DFT results

RPBE//r²SCAN+rVV10 gives the reaction Mg* + TMEDA(g) → Mg(TMEDA)* (TMEDA = tetramethylethylenediamine) at a top Mg atom (originally bonded to 5 F) on MgF2 (110) surface (1.58 nm^2 surface supercell) (remark: not checked against measurements) a reaction energy of ligand uptake of -0.18 eV.
binary-encounter-Bethe (BEB) theory on Hartree-Fock orbitals with an ωB97M-V threshold gives gaseous Nb(NMe2)3 (name: tris(dimethylamido)niobium) (remark: not checked against measurements; Hartree-Fock's electronic state may differ from DFT's) a peak total electron-impact ionisation cross-section of 28.8 Å² and an energy of the electron-impact ionisation cross-section maximum of 74 eV.
HSE06-D3(BJ)//r²SCAN+rVV10 with a ωB97M-V cluster correction gives the etch step (*Si)3Si• + CF4(g) → (*Si)3SiF + CF3(g) (the dangling bond taking F from CF4) on Si(111) with one F bonded to every outermost Si atom (1.15 nm^2 surface supercell) (remark: r2SCAN+rVV10 missed its lab check on barriers; semilocal DFT tends to lower or remove radicals' barriers) an Ea from the adsorbed state of 1.51 eV, a transition-state energy vs. reactants at infinite separation of 1.40 eV, an Ea,rev (from the adsorbed products) of 1.61 eV and an overall energy barrier, desorption included (largest energy rise from any state to any later state) of 1.51 eV.
r2SCAN predicts that rhodium (#225) (under uniaxial tension along [210], all other stress components relaxed) has a transverse strain ε_[001] under an applied tensile strain of 11.2% of -5.0 % and a transverse strain ε_[001] under an applied tensile strain of 12.5% of -5.8 %.
transition-state theory on ωB97M-V//r²SCAN+rVV10 predicts that the reaction O-H* + MoO2Cl2 → O-MoO2Cl* + HCl at a full inhibitor layer of butanoic acid (bound by nPrCOOH + OH* → C4H7O2* + H2O; 3.4 per nm²) on non-crystalline SiO2 with 4.1 surface OH groups per square nanometer (surface cell area 1.45 nm², p = 10 Pa) (remark: not checked against measurements; an unconfirmed saddle; one patch of a glass that a learned potential made; the separated products may be too high; the slab has a lower form; with estimated vibrations) has a log10 of the site-normalised net rate (s⁻¹) at 250 °C, parallel reactions not considered of -8.1, a log10 of the site-normalised net rate (s⁻¹) at 400 °C, parallel reactions not considered of -6.5 and a log10 of the site-normalised net rate (s⁻¹) at 550 °C, parallel reactions not considered of -5.4.
PBEsol (partly with r²SCAN force constants) + T-matrix predicts that an yttrium-on-boron substitution (YB) in cubic boron nitride (zero net charge) (remark: not checked against measurements; from a small supercell, whose images affect the defect strongly) has a resonance frequency for phonon scattering of 4.4 THz.
r²SCAN+rVV10//rev-vdW-DF2 predicts that solid Co(C8H5F3NO)3 (C8H5F3NO has SMILES [O-]C(=Cc1ccccn1)C(F)(F)F) (molecular crystal, space group P21/c, 4 formula units per primitive cell) (remark: the same calculation in rev-vdW-DF2 missed its lab check on differences between like compounds) has a ΔE_sub (static, no vibrations) of 183.9 kJ/mol and a ΔH_sub(298 K) estimated as ΔE_static − 2RT of 179.0 kJ/mol.
transition-state theory on ωB97M-V//r²SCAN+rVV10 gives the reaction OH* + AcOH → OAc* + H2O (AcOH = acetic acid) on native oxide of molybdenum, modeled as amorphous MoO3 with 4.1 OH per nm² (surface cell area 1.46 nm², p = 10 Pa) (remark: r2SCAN+rVV10 missed its lab check on sticking probabilities; a lower path may exist; one patch of a glass that a learned potential made) a log10 of the site-normalised net rate (s⁻¹) at 150 °C, parallel reactions not considered of 3.1, a log10 of the site-normalised net rate (s⁻¹) at 250 °C, parallel reactions not considered of 2.4, a log10 of the site-normalised net rate (s⁻¹) at 350 °C, parallel reactions not considered of 1.9 and a log10 of the site-normalised net rate (s⁻¹) at 450 °C, parallel reactions not considered of 1.5.
r2SCAN predicts that a Zn atom (bonded to 5 O; 2.94 Å from the defect) at interstitial H (charge -1; as H on metal; nearest metals Ga at 1.8 Å, In at 1.8 Å, Zn at 2.9 Å, In at 3.0 Å and In at 3.3 Å) in amorphous InGaZnO_x (In/Ga/Zn molar ratio 3/1/2) (remark: such values missed their lab check; a learned potential made the glass; usually not the lowest form at this charge; the sign means little, as η is near 1) has a ⁶⁷Zn quadrupole coupling C_Q (eQV_zz/h) of 19.4 MHz and an EFG asymmetry parameter η of 0.96.
HSE06 on r²SCAN+rVV10 geometries predicts that a 4-layer stack of WSe2 in AbA BaB AbA BaB stacking (sites lettered from the bottom, anions in capitals) (remark: not checked against measurements) has a V_2 − V_1 (mean electrostatic potential at each layer's atoms, layers numbered from the bottom) of 7.6 mV, a V_3 − V_2 (mean electrostatic potential at each layer's atoms, layers numbered from the bottom) of 0.0 mV and a V_4 − V_3 (mean electrostatic potential at each layer's atoms, layers numbered from the bottom) of -7.6 mV.
r2SCAN predicts that an O atom (bonded to 2 In and 1 Zn; 2.78 Å from the defect) at interstitial H (charge -1; as H on metal; nearest metals In at 2.0 Å, In at 2.0 Å, Zn at 2.4 Å, Zn at 2.9 Å and In at 3.1 Å) in low-density a-InGaZnO4 model with ρ = 5.53 g·cm⁻³ (remark: not checked against measurements; a learned potential made the glass; usually not the lowest form at this charge; without the cell's charged background, about 0.2 eV higher per unit of positive charge; with the core hole its sign may differ) has an initial-state O 1s core-level binding energy shift relative to the O average in the defect-free film of -0.57 eV and a defect-induced initial-state shift in the O 1s binding energy of the same atom of -0.06 eV.
ωB97M-V//ωB97X-D3(BJ) predicts that the gas-phase dissociative electron attachment e⁻ + AlCl(OMe) → AlCl + OCH3⁻ (remark: not checked against measurements) has a thermodynamic threshold energy at 0 K of 1.11 eV.
r2SCAN gives a Ga atom (with a share of the trapped electrons; neighbours O at 1.89, 1.95 and 2.02 Å; nearest metal Zn at 2.52 Å; 1.55 Å from the defect) at an O vacancy (charge 0; the missing O was bonded to 1 Ga and 3 Zn; nearest metals Zn at 1.5 Å, Ga at 1.5 Å, Zn at 2.0 Å, Zn at 2.3 Å and Zn at 3.4 Å) in amorphous InGaZnO_x (In/Ga/Zn molar ratio 1/3/6) (remark: such values missed their lab check; a learned potential made the glass) a ⁷¹Ga quadrupolar coupling constant C_Q of -18.0 MHz and an EFG asymmetry parameter η of 0.40.
transition-state theory on optB88-vdW//r²SCAN+rVV10 predicts that Si2H6 adsorbed on non-crystalline Al2O3 with 7.2 surface OH groups per square nanometer (simulation cell cross-section 1.11 nm²) (remark: not checked against measurements; includes a surface proton's move; one patch of a glass that a learned potential made; the slab has a lower form) has an Arrhenius E_des for intact molecular desorption at 250 °C of 0.60 eV, a log10(k_des/s⁻¹) for molecular desorption at 150 °C of 8.8, a log10(k_des/s⁻¹) for molecular desorption at 250 °C of 10.2, a log10(k_des/s⁻¹) for molecular desorption at 350 °C of 11.1 and a log10(k_des/s⁻¹) for molecular desorption at 450 °C of 11.8.
r²SCAN+rVV10 predicts that the H-WSTe/WSe2 heterobilayer with AbA BaB stacking (top layer S-W-Te from the bottom up) (stacking sequence read from the bottom up, capital letters denote anions, lattice-matched by strain) (remark: not checked against measurements) has a van der Waals gap (distance between facing atomic planes) of 3.180 angstrom, an electrostatic potential difference (vacuum above minus vacuum below) of 1415.6 mV, a wavenumber of the rigid-layer shear mode of 14.1 cm-1, a rigid-layer LBM frequency of 26.4 cm-1 and a net number of electrons transferred per unit area from the lower layer to the upper layer of 1.83 ×10¹² cm⁻².
r²SCAN+rVV10 gives O-for-S substitution in suspended single-layer penta-PdS2 a stable charge state at midgap Fermi level of 0.00 e.
PBEsol predicts that one Rh atom adsorbed on two epitaxial Rh monolayers constrained to the in-plane lattice of their Ru(0001) substrate (remark: not checked against measurements; functionals disagree on its spin; the added element's arrangement is assumed) has a minimum activation energy for surface diffusion by hopping of 0.301 eV.
HSE06 gives La2InGe2 (P4/mbm) (r2SCAN structure) a ⟨vF⟩ of 5.61 ×10⁵ m/s.
r2SCAN gives an O atom (bonded to 3 Ga; 3.16 Å from the defect) at an O vacancy holding two H (charge +2; as one H on metal and a hydroxyl; the missing O was bonded to 3 Ga; nearest metals Ga at 1.6 Å, Ga at 2.0 Å, Ga at 2.7 Å, Ga at 3.4 Å and Ga at 3.4 Å) in amorphous ternary oxide containing gallium and zinc in a mole ratio of 2 to 1 (remark: such values missed their lab check; a learned potential made the glass; includes a lasting rearrangement of the glass) a ¹⁷O quadrupole coupling C_Q (eQV_zz/h) of 5.41 MHz and an EFG asymmetry parameter η of 0.41.
PBEsol (partly with r²SCAN force constants) + T-matrix and Boltzmann transport gives a silicon-on-gallium substitution (SiGa) in gallium nitride (defects of charge +1, no scattering by free electrons or holes, mean over crystal directions) (remark: the same calculation in r2SCAN missed its lab check on dopants that give free carriers; the defect's scattering is probably a little low) a κL at 300 K with 1 × 10¹⁷ defects/cm³ of 224 W m-1 K-1, a phonon heat conductivity for 1 × 10¹⁸ defects per cubic centimetre at 300 K of 222 W m-1 K-1, a phonon thermal conductivity at 300 K and a defect density of 1 × 10¹⁹ cm⁻³ of 208 W m-1 K-1, a lattice heat conductivity for 1 × 10²⁰ defects per cubic centimetre at 300 K of 154 W m-1 K-1 and a κ_lat(300 K) at a defect concentration of 1×10²¹ cm⁻³ of 76.6 W m-1 K-1.
a mean-field microkinetic model on optB88-vdW//rev-vdW-DF2 (worse than guessing on published processes) gives thermal ALD of Mo3Si on Si-terminated Mo3Si(110) from Mo((CH3)3CN)2(N(CH3)2)2, then SiH2I2 (doses: 10 Pa for 2 s then 100 Pa for 10 s, with 5 s purges) (remark: this model missed its lab check; growth from the precursor alone may be false; the model has no sink for the precursor's carbon, so any that stays limits growth; some by-products' volatility is assumed; saturation is unsure, as dense layers rebuild the surface; no growth of Mo3Si, with solid Si3N4 favoured; that may be false, as this functional puts deposition too far uphill; not yet steady) a net per-cycle Mo growth at 100 °C of 0.00 atoms/nm² and a net per-cycle Si growth at 100 °C of 0.00 atoms/nm².
RPBE on rescaled rev-vdW-DF2 geometries predicts that one bromine atom replacing a host atom 4.0 Å beneath the (111) face of ferromagnetic nickel (remark: the same calculation in rev-vdW-DF2 missed its lab check on pure metals) has a ΔE_sub for μ(Br) = E(HBr gas) − ½ E(H2 gas) and μ(Ni) = E(FM solid Ni) of 3.26 eV.
ωB97M-V/SMD//B3LYP-D4 predicts that the second activated complex formed as NH3 splits the silicon–germanium bond of SiH2(GeH3)-GeH3 (a cluster mimicking SiGe) in aqueous solution (3 further explicit waters, etchant at 1 mol/L, direct path with no adduct; at this point: H transfer) has an IAO charge on the central Si atom of 0.78 e and an IAO-derived partial atomic charge on the Ge being displaced of -0.10 e.
r²SCAN+rVV10 gives the etch step (*Ge)(*GeH)(*Si)Si(OH) + HBr(g) → (*Ge)(*GeH)(*Si)SiBr + H2O(g) (HBr replacing OH) on Si0.5Ge0.5(100) with each Si–Ge dimer capped by OH at Si and H at Ge, alternating sides along the row (silicon atom with starting bonds of 1.66 Å to oxygen, 2.36 Å to silicon and 2.40 and 2.47 Å to germanium, losing the 1.66 Å bond, 1.22 nm² simulation cell) (remark: its k-points omit Γ, so the gap may be too wide; one random arrangement of the alloy) a vacuum-aligned HOMO level of the starting slab of -4.73 eV, an E_LUMO − E_vac of the slab before reaction of -3.24 eV and an E_HOMO of the reacted slab (E_vac = 0, any gas product removed) of -4.93 eV.
r2SCAN predicts that rhombohedral (R3m) InGaZnO4 in which 4% of the In is replaced by Sn ([Sn] = 4.9×10²⁰ cm⁻³) (crystal with Ga and Zn in separate layers, periodic array of neutral dopants, at the undoped r2SCAN lattice, site symmetry 3m) (remark: not checked against measurements) has a mean radius R1 of the first coordination shell of Sn of 2.100 angstrom, a shortest Sn nearest-neighbor distance of 2.097 angstrom, a maximum nearest-neighbour distance of Sn of 2.103 angstrom, a displacement of the Sn atom from its ideal lattice site of 0.01 angstrom and an average nearest-neighbor distance of the replaced atom in the undoped crystal of 2.188 angstrom.
r²SCAN with semicore states predicts that the 18 Ga atoms in amorphous In-Ga-Zn oxide (In:Ga:Zn = 1:1:2) (defect-free, quenched sample 3) (remark: such values missed their lab check; a learned potential made the glass) has a mean absolute C_Q(⁷¹Ga) (all sites) of 18.5 MHz, an average magnitude of C_Q(⁷¹Ga) for the 13 Ga atoms bonded to 4 O of 16.6 MHz and an average magnitude of C_Q(⁷¹Ga) for the 5 Ga atoms bonded to 5 O of 23.2 MHz.
LDA gives wurtzite GaN with 33.3% Sc on the cation sublattice (ε = -1% (biaxial), (0001) film, Ga32Sc16N48 SQS supercell, collective wurtzite-to-wurtzite inversion via the layered-hexagonal geometry) (remark: the same calculation in r2SCAN+rVV10 missed its lab check; real films switch at far lower fields) an intrinsic coercive field from max. dE/dP along the path, forward switching of 28.5 MV/cm and a backward intrinsic coercive field (maximum-slope estimate from the switching path) of 28.5 MV/cm.
ωB97M-V//PBE0-D3(BJ) predicts that the gas-phase reaction Ge(NEtMe)2 → Ge(NHMe)(NEtMe) + C2H4 (remark: not checked against measurements) has a reaction enthalpy change, ΔH_rxn (298 K) of 67.9 kJ/mol, a Gibbs free energy of reaction at 298 K and 1 bar of 15 kJ/mol, a Gibbs free energy of reaction at 500 K and 1 bar of -22 kJ/mol and a Gibbs free energy of reaction at 700 K and 1 bar of -60 kJ/mol.
harmonic transition-state theory on r²SCAN+rVV10//rev-vdW-DF2 predicts that the splitting of surface-bound Mo(NH3)Cl5 into surface-bound Mo(NH3)Cl4 and one chlorine adatom on the (001) face of beta-Mo2N terminated by molybdenum and nitrogen (remark: the same calculation in rev-vdW-DF2 missed its lab check on barriers; may include the slab's own magnetism; further bonds break past the saddle) has a 200 °C forward rate constant, log10(k/s⁻¹) of 3.0, a 300 °C forward rate constant, log10(k/s⁻¹) of 4.7, a 400 °C forward rate constant, log10(k/s⁻¹) of 5.9 and a common logarithm of the rate constant of the back reaction in s⁻¹ per site, at 300 °C and unit coverages of -18.9.
r²SCAN+rVV10 gives an isolated Mo atom on suspended defect-free single-layer 2H-WSe2, strained 6% biaxially in tension (at its adsorption site) (remark: the spin state depends on the k-mesh) a Hirshfeld magnetic moment of Mo of 3.84 Bohr magnetons and a total spin magnetic moment of 4 Bohr magnetons.
PBEsol predicts that MoNiP (P-62m) (r2SCAN structure) has a ⟨vF⟩ of 2.30 ×10⁵ m/s.
PBE0-D3(BJ) predicts that the gas-phase reaction [AgEt]2 → 2 AgEt (remark: not checked against measurements) has a heat of dissociation at 298 K of 70.0 kJ/mol and an entropy of reaction at 298 K and 1 bar of 144 J/(mol K).